bare β-Si3N4(0001), N atom (bonded to 2 H and N, and to Si of the surface; donating 2 H bonds to N) of intact adsorbed N2H4, coverage 0.67 per nm² by PBEsol ΔSCF on r²SCAN+rVV10 geometries (remark: its lab check passed, but had no case like this; the surface is metastable, as it has a lower form) => core-level N 1s binding energy (from the vacuum level of the adsorbate-free surface, calibrated to one measured line) 406.84 eV, core-level N 1s binding-energy shift (relative to the substrate's own line) 4.03 eV
clean Rh(111) surface after uptake of 8.0 N atoms/nm², 0.75 nm² slab cell by r²SCAN+rVV10 (remark: r2SCAN+rVV10's magnetism here may be an artefact) => mean Bader charge (added N bonded to 3 Rh, in an hcp hollow) -0.65 e, mean N-Rh bond length (added N bonded to 3 Rh, in an hcp hollow) 1.890 Å
4H-SiC [P63mc], interstitial Rh, 4H polytype, charge 0, spin 1/2, about C1 symmetry, nucleus: Si with 3 C at 1.84 to 1.99 Å and 1 Rh at 2.14 Å, 2.66 Å from the atom with the most spin by DD-PBE0 on HSE06 geometries => net spin on the atom (in its Voronoi cell) 0.026 electrons
HfC [Fm$\bar{3}$m], Au diffusion via vacancies, C-site substitutional–vacancy pair, vacancy also on the C site by RPBE on r²SCAN geometries (remark: not checked against measurements; activation energies built on it missed their lab check) => migration barrier (in all three dimensions) 3.68 eV, top of the highest hop in which the guest moves (above the lowest guest-vacancy pair) 2.34 eV
hexagonal La$_{2}$O$_{3}$(0001) surface, bare, etch step CH3F(g) → CH3 (on 1 O) + F (on 3 La), with the surface's La-O formed (CH3F breaking its C-F bond), A$_{cell}$ = 1.20 nm² by r²SCAN+rVV10 (remark: not checked against measurements) => activation barrier (from the adsorbed state) 1.95 eV, transition-state energy (relative to the separated reactants) 1.52 eV, reverse barrier 3.13 eV
CuAl$_{2}$ [I4/mcm], randomly distributed P_Al substitutional defects, 4% of Al sites, equivalent to 2.9 per 100 total lattice sites by PBEsol => shortest distance from P to the nearest P 3.29 Å, shortest distance from P to the nearest Cu 2.43 Å, shortest distance from P to the nearest Al 2.49 Å, shortest distance from Cu to the nearest Cu 2.38 Å, shortest distance from Cu to the nearest Al 2.47 Å, shortest distance from Al to the nearest Al 2.66 Å
ordered ZnSe$_{0.25}$S$_{0.75}$ [P$\bar{4}$3m], As substituting for S, atomically ordered alloy by HSE06 (remark: a charge may not be stable; not checked against measurements) => highest stable charge 2 e
diamond (C), substitutional Au dopant, charge -2, spin 1/2, about Cs symmetry, nucleus: C with 3 C at 1.47 to 1.50 Å and 1 Au at 1.91 Å, 3.07 Å from the atom with the most spin, mean of 2 alike by DD-PBE0 on HSE06 geometries => isotropic ¹³C hyperfine coupling a 3.31 MHz, axial ¹³C hyperfine coupling b (A∥ = a + 2b) 7.00 MHz, net spin on the atom (in its Voronoi cell) 0.054 electrons